[transition-state theory on HSE06-D3(BJ)//r²SCAN+rVV10] α-cristobalite SiO2(101) surface with 4.9 single silanol groups/nm², reaction O-SiH2Me* + H2O → O-SiHMe(OH)* + H2 (co-reactant's ligand exchange; following O-H* + SiH3Me → O-SiH2Me* + H2; the grafted Si is bonded to one O of the surface), 1.63 nm² surface cell (remark: r2SCAN+rVV10 missed its lab check on barriers): log10 surface reaction rate constant (s⁻¹, from the adsorbed state, 300 °C) = -0.7, log10 surface reaction rate constant (s⁻¹, from the adsorbed state, 400 °C) = 0.8